First-principles data

With HSE06 on r2SCAN geometries, we obtain for an O atom (bonded to 2 Ga and 1 Zn; 3.94 Å from the defect) at an O vacancy (charge 0; the missing O was bonded to 3 In and 1 Zn; nearest metals In at 1.5 Å, In at 2.0 Å, In at 2.4 Å, Zn at 2.5 Å and Zn at 3.1 Å) in a-InGaZnO4 (remark: such values missed their lab check; a learned potential made the glass) an electric quadrupole coupling constant C_Q of the O-17 nucleus of 3.76 MHz.